Computed values

formula & symmetry & case & theory & remark & result & expt. \\
\hline
ordered AlP$_{0.6}$Sb$_{0.4}$ & R3m & -4.5% biaxial strain in the (10-10) plane & r2SCAN+D3(BJ) & - & volume 22.2 A^3/atom & - \\
ScCu4Au & F-43m & on the lattice of ScNi4Au & PBEsol & - & lowest zone-center optical phonon frequency (negative if imaginary) 105.6 1/cm & - \\
CaLaGaSi & Amm2 & - & r2SCAN & - & e-ph coupling constant 0.201; electron MFP at 300 K 8.395 nm & - \\
Ti3NbC2N2 & P4mm & on the lattice of Ti3VC2N2 & r2SCAN & doubtful & 300 K lattice-scattering resistivity in the basal plane 16.40 μΩ-cm; c-axis resistivity due to electron-phonon scattering at 300 K 29.73 μΩ-cm; e-ph coupling constant 0.704 & - \\
trigonal Se & P3$_1$21 & +4.5% biaxial strain in the (0001) plane & HSE06+D3(BJ) & - & calculated bandgap energy 1.97 eV & unstrained Se (grey (trigonal), P3121): band gap 1.8 eV \\
ordered Ba$_{0.5}$Ca$_{0.5}$Te & R$\bar{3}$m & - & HSE06 & - & calculated E$_g$ (direct) 2.987 eV & - \\
In$_3$P$_2$N & Imm2 & - & TM & doubtful: it includes the strain energy of another functional's geometry & formation energy -0.03 eV atom⁻¹ & - \\
CuHg2AlS4 & I-4 & - & PBEsol & - & volume 21.4 A^3/atom & - \\